Simulation summary

Task: estimate the RPBE result for AlGa2PAs2 (Imm2, orthorhombic) ((001) plane strained biaxially by +1%).
Answer: hole conductivity effective mass (directional harmonic mean) 0.156 m_0, ΔE vs. the undeformed cell 1.593 meV per atom and half-trace of the in-plane stress tensor (compression negative) 1.074 GPa

Task: estimate the DFT-PBEsol result for a sheet of Al2SeS (under an in-plane biaxial strain of +1.5%) (remark: doubtful).
Answer: hole conductivity effective mass (directional harmonic mean) 2.702 m_0

Q: What does PBE+D4 give for Sr2SeSO2 (Cc)?
A: The hole conductivity effective mass (directional harmonic mean) is 1.496 m_0.

Q: What does DFT (LDA) give for AlB3N4 (Pmm2, orthorhombic) (P = 1 GPa)?
A: The hole conductivity effective mass (directional harmonic mean) is 1.156 m_0.

Task: estimate the DFT-PBEsol result for anosovite-type tantalum(V) nitride ((001)-plane biaxial strain: -3%, cell clamped out of plane).
Answer: hole conductivity effective mass (directional harmonic mean) 0.495 m_0, ΔE vs. the undeformed cell 49.49 meV per atom and half-trace of the in-plane stress tensor (compression negative) -21.89 GPa

Q: What does rSCAN give for Al5InP6 (Cm, monoclinic)?
A: The hole conductivity effective mass (directional harmonic mean) is 0.433 m_0.

Task: estimate the DFT-PBEsol result for SnGeS4 (I-4, tetragonal) (under uniaxial strain of +2.4% in the [100] direction).
Answer: hole conductivity effective mass (directional harmonic mean) 0.575 m_0, ΔE vs. the undeformed cell 0.490 meV per atom and σ_uniaxial (tensile > 0) 0.346 GPa

Task: estimate the DFT-PBEsol result for T2-Al2MgC2 (P-3m1, trigonal) ((0001) plane strained biaxially by +2.4%).
Answer: hole conductivity effective mass (directional harmonic mean) 0.628 m_0, ΔE vs. the undeformed cell 15.59 meV per atom and half-trace of the in-plane stress tensor (compression negative) 8.766 GPa